Sr3AlO [Pm-3m, no. 221] | MACE-MPA-0 (machine-learned potential) | polycrystalline longitudinal elastic wave velocity vl: 4.607 km s⁻¹ | aggregate shear-wave velocity VS: 2.817 km s⁻¹ | Debye temperature (elastic): 306.1 K